Simulation summary

| Compound | Space group | Case | Functional | Remark | Result | lab value |
|---|---|---|---|---|---|---|
| Ni3Ge | - | (100) film, about 9 Å thick | HSE | - | calculated band gap 0.0 eV | - |
| MgRh4Zn3 | R-3m | neutral Zn vacancy (site 2 of 2), 32-atom cell | GGA-PBEsol | - | density of states within about 0.4 eV of the Fermi level 0.959 states/eV per atom | - |
| AsPSb4Y6 | Cmmm | - | CHGNet 0.3.0 (machine-learned potential) | - | volume 28 Å³ per atom | - |
| PtSe2 | - | 2D slab | r²SCAN | - | lattice constant a 3.703 Å; height between the outermost atoms 2.637 Å | - |
| Al4As8GaIn3 | Pm | - | vdW-DF2 | - | calculated band gap 0.0 eV | - |
| As2Cu3KRb2 | R-3m | - | r²SCAN | - | bulk modulus 25 GPa | - |
| La2Pt4AlGe3 | P-4m2 | neutral Pt-on-Ge antisite (4-fold site), 30-atom cell | r²SCAN | - | mean outward shift of the defect site's first shell of neighbours 0.148 Å; largest shift of a host atom 0.311 Å | - |
| Au2Cu | - | (001)-oriented film, about 11 Å thick, with Ag for the outermost Au | DFT-LDA | - | work function 4.8 eV | - |
| B7GaIn2N10 | P1 | - | GGA-PBEsol | doubtful: it relaxed to a cell whose proportions differ from the given one's by over 8% | volume 8 Å³ per atom | - |
| Au2Ag3 | Immm | - | r²SCAN | - | energy of formation -0.1 eV per atom | - |
| Al3Co2Cu | P4/mmm | - | r²SCAN | doubtful: the cells may be in different spin or electronic states, so their differences needn't come from the stated change | density of states within about 0.2 eV of the Fermi level 0.363 states/eV per atom | - |
| Mo2Nb2Zr | - | (001)-oriented film, about 9 Å thick (on the ordered crystal's own axes) | DFT-LDA | - | work function 4.7 eV | - |
| GeNb4Si3W2 | Amm2 | - | HSE | - | energy of formation -0.5 eV per atom | - |
| NbPtCu4 | F-43m | neutral Cu vacancy, 24-atom cell, from the pure elements | PET-OMAD-S (machine-learned potential) | - | defect formation energy 0.8 eV | - |
| Cu6LaPd6 | C2/m | - | N12 | - | density of states within about 0.4 eV of the Fermi level 0.314 states/eV per atom | - |
| (010) Sc7Y3 surface | C2/m | 9.4 Å film | GGA-PBEsol | - | surface energy 1.2 J/m² | - |
| Hf5RhSb2 | I4/mcm | - | r²SCAN+SOC | - | calculated band gap 0.0 eV | - |
| La2Hf3O9 | I23 | Sc substituting for Hf, 1 in 6 | r²SCAN | doubtful | substitution energy 2.8 eV | - |
| BaN4Sn2Sr | I-4 | - | GGA-PBEsol | - | volume 17 Å³ per atom | - |
| MoSe8TaW2 | Cm | point defect Te_{Se} (site 8 of 8), 6.25% Te | optB88-vdW | doubtful: the cells may differ in a second way, such as a distortion that only some of them made, so their differences needn't come from the stated change | density of states within about 0.4 eV of the Fermi level 0.246 states/eV per atom | - |
| wurtzite MgTe | - | point defect Co_{Mg}, 1 in 24 | r²SCANh | - | calculated widest gap near the Fermi level 2.712 eV; calculated gap between filled and empty levels 2.712 eV; net spin moment of the cell 3 μB; largest spin moment on one atom 2.568 μB | undoped MgTe (β, wurtzite, P63mc): band gap = 3.49 eV (direct) |
| Ag3S3SeV | R3m | point defect Mg_{Ag}, 1 in 12 | GAM | - | net spin moment of the cell 1.001 μB; largest spin moment on one atom 0.892 μB | - |
| Mg4HfZrPb2 | P4/mmm | - | HSE | - | volume 22 Å³ per atom | - |
| NiSiZr | I4/mmm | - | PBEsol+DMFT | - | largest lasting moment of a d shell in the paramagnet 0.105 μB; largest instantaneous moment of a d shell 1.015 μB; mass enhancement of the quasiparticles 1.220 | - |